Q: What does r²SCAN+rVV10 with HSE06 band edges give for a RbNdS2(10-11)/Si(110) stack (remark: 4f levels left out)?
A: The valence-band offset (film minus the substrate) is -1.88 eV and the conduction-band offset (film minus the substrate) is 0.0755 eV.

Q: What does r²SCAN+rVV10 give for CuBr(110) covered by rhombohedral CuAlO2(01-12)?
A: The work of separation W_sep is 0.307 J m-2, the shortest distance across the interface is 1.99 angstrom and the dipole potential step across the interface is -0.654 eV.

Task: estimate the HSE06 with spin–orbit coupling result for AlN/In0.125Al0.875N on GaN(0001).
Answer: conduction-band offset (second layer minus the first layer) -0.749 eV, calculated bandgap of the first layer 5.08 eV and calculated bandgap of the second layer 4.34 eV

Task: estimate the r²SCAN+rVV10 result for InP(110) covered by cubic CuI(110).
Answer: work of separation W_sep 1.08 J m-2, shortest distance across the interface 2.19 angstrom and dipole potential step across the interface -0.0701 eV

Q: What does r2SCAN meta-GGA give for rhombohedral NH4NaLi2Lu3Be2F17 [R3, #146]?
A: The volume is 10.9 A^3/atom.

Task: estimate the r²SCAN+rVV10 with HSE06 band edges result for the VN(100)/CoAsS(010) interface (remark: this method failed a lab check: a barrier's change between two metals on one substrate).
Answer: electron injection barrier 0.814 eV and hole injection barrier 0.971 eV

Q: What does r²SCAN+rVV10 with HSE06 band edges give for 1L-MoTe2/Sc(0001) (remark: this method failed a lab check: a barrier's change between two contacts, against spectra)?
A: The electron injection barrier is 0.564 eV and the hole injection barrier is 0.812 eV.

Q: What does r²SCAN+rVV10 give for P63/mmc Ti(10-10) on Pnnm RuSb2(010) (remark: this method failed a lab check: work of separation)?
A: The work of separation W_sep is 3.05 J m-2.

Q: What does r²SCAN+rVV10 give for Cu2ZnGeTe4(100) covered by cubic CdS(110), lattice match 2?
A: The work of separation W_sep is 0.438 J m-2, the shortest distance across the interface is 2.20 angstrom and the dipole potential step across the interface is 0.475 eV.

Task: estimate the r²SCAN+rVV10 result for Fm-3m Al(100) on Fd-3m ZnAl2O4(110), fit 4.
Answer: shortest distance across the interface 1.84 angstrom and dipole potential step across the interface -0.181 eV

Task: estimate the r2SCAN meta-GGA result for a Be/InGaAs2(110) Schottky contact.
Answer: interfacial energy γ 1.55 J m-2

Q: What does r2SCAN meta-GGA give for triclinic PdHf3O8 [P1, #1]?
A: The bulk modulus B0 is 225 GPa.

Task: estimate the r²SCAN+rVV10 result for Ba2HfS4(110) covered by MnIr(110) (remark: this method failed a lab check: work of separation).
Answer: work of separation W_sep 1.74 J m-2

Q: What does r²SCAN+rVV10 give for polar orthorhombic ZrO2(110) covered by ScNiSb(110)?
A: The work of separation W_sep is 1.50 J m-2, the shortest distance across the interface is 1.98 angstrom and the dipole potential step across the interface is 1.18 eV.

Q: What does r2SCAN meta-GGA give for La0.6Zr0.4O1.7 on a 4H-SiC substrate (remark: a learned potential made the glass)?
A: The density of the insulating layer is 5.72 g cm⁻³ and the optical permittivity of the dielectric is 4.25.

Task: estimate the r²SCAN+rVV10 with HSE06 band edges result for the hexagonal Co(0001)/GaP(111)B interface (remark: this method failed a lab check: a barrier's change between two metals on one substrate).
Answer: electron injection barrier 1.27 eV and hole injection barrier 0.945 eV

Q: What does r²SCAN+rVV10 with HSE06 band edges give for 1L-MoTe2/Ga(010) (remark: this method failed a lab check: a barrier's change between two contacts, against spectra)?
A: The electron injection barrier is 0.494 eV and the hole injection barrier is 0.882 eV.

Q: What does r²SCAN+rVV10 with HSE06 band edges give for a hexagonal GaN(11-20)/AlGaN2(100) [wurtzite (11-20)] stack, lattice match 3?
A: The valence-band offset (film minus the substrate) is 0.445 eV and the conduction-band offset (film minus the substrate) is -0.744 eV.

Task: estimate the r2SCAN meta-GGA result for tetragonal NdPtAl3 [I4mm, #107].
Answer: energy released on reaction with solid magnesium 0.07 eV per Mg atom and first-step mass gain due to Mg uptake 11.6 %

Q: What does r²SCAN+rVV10 give for Mg3NF3(100) covered by NbAu2(11-20) (remark: this method failed a lab check: work of separation)?
A: The work of separation W_sep is 1.50 J m-2.

Task: estimate the HSE06 with spin–orbit coupling result for In0.875Ga0.125As/Al0.625Ga0.375As0.5625Sb0.4375 grown on In0.375Al0.625As(110).
Answer: conduction-band offset (second layer minus the first layer) 0.956 eV, valence-band offset (first layer minus the second layer) 0.0829 eV, calculated bandgap of the first layer 0.418 eV and calculated bandgap of the second layer 1.46 eV

Task: estimate the r²SCAN+rVV10 result for R-3c LaAlO3(11-20) on Pm-3m Sr3BiN(110).
Answer: work of separation W_sep 0.786 J m-2, shortest distance across the interface 2.46 angstrom and dipole potential step across the interface 0.808 eV

Task: estimate the r²SCAN with HSE06 band edges result for a CaSi/ZnSe(110) Schottky contact (remark: this method failed a lab check: a barrier's change between two contacts on one III–V crystal; this method failed a lab check: a barrier's change between two nitrides or other such compounds on Si or Ge).
Answer: electron injection barrier 0.123 eV and hole injection barrier 2.17 eV

Q: What does HSE06 with spin–orbit coupling give for Ge0.875Sn0.125/Si0.75Ge0.125Sn0.125 grown on Si0.59Ge0.41(001)?
A: The valence-band offset (first layer minus the second layer) is 0.702 eV and the calculated bandgap of the second layer is 0.724 eV.